DFT results

| Compound | Symmetry | Case | Functional | Remark | Result | experiment |
|---|---|---|---|---|---|---|
| rock-salt ZnO | Fm-3m | -1% uniaxial strain along [111] | mBJ | doubtful | hole mass (harmonic mean over directions) 0.931 m_e | unstrained ZnO (P63mc): hole mass 0.59 m_e (overall value) |
| trigonal TiSb2O6F2 | P-3m1 | - | r²SCAN+D3(BJ) | doubtful | mean distance to the nearest neighbour 1.866 Å; lattice constant c 4.964 Å; mean distance from the Sb site to its 4 nearest neighbours 1.862 Å | - |
| kyanite (Al2SiO5) | - | uniaxial [010] strain of +3%, laterally clamped | r²SCAN | - | mean electron mass 0.41 m_e | - |
| trigonal InAl5P2As4 | P3m1 | -1.5% biaxial (0001) strain at constant perpendicular cell length | r²SCAN+D3(BJ) | - | onset of strong absorption (10 per μm) 3.127 eV; reflectance at 589 nm 27.99 %; refractive index at 589 nm 3.246; extinction coefficient at 589 nm 0.056; refractive index at 193 nm 1.581; extinction coefficient at 193 nm 2.867 | - |